DFT results

DFT (LDA) run on NbWS4, isolated sheet, +1% in-plane biaxial strain finished: DOS within ~0.2 eV of EF = 0.438 states/eV per atom, strain energy Es = 3.107 meV/atom, average in-plane stress (tensile positive) = 1.622 N/m
rev-vdW-DF2 run on TaSi3C2Ge2 (P3m1) finished: DOS within ~0.2 eV of EF = 0.220 states/eV per atom
DFT-PBE run on vacancy-ordered double perovskite Cs2WCl6 (Fm-3m) finished: DOS within ~0.2 eV of EF = 1.470 states/eV per atom, GH = 4.27 GPa, Young's modulus (Voigt–Reuss–Hill average) = 11.05 GPa, C11 = 13.38 GPa, C12 = 6.69 GPa, C44 = 5.03 GPa
LAK run on fluorite-type cobalt disilicide (Fm-3m), pressure: 3 GPa finished: DOS within ~0.2 eV of EF = 0.321 states/eV per atom, Fermi-surface average of vF = 7.847 10⁵ m/s
DFT-PBE run on Zr2MoRh3 (R-3m) finished: DOS within ~0.2 eV of EF = 0.904 states/eV per atom
DFT-PBEsol run on PbSiCSn (P3m1) finished: DOS within ~0.2 eV of EF = 0.305 states/eV per atom, Fermi-surface average of vF = 7.929 10⁵ m/s
rSCAN run on HfZr2N3 (I4/mmm), +2% biaxial strain parallel to (100) (remark: doubtful: the k-mesh, or the interpolation on it, may be too coarse) finished: DOS within ~0.2 eV of EF = 0.297 states/eV per atom
DFT (LDA) run on TiCoNiSi6 (P3m1), +2% uniaxial strain parallel to [1-100] (remark: doubtful: the average over energy may be far from the value at the Fermi level itself, and can even change the other way) finished: DOS within ~0.2 eV of EF = 0.263 states/eV per atom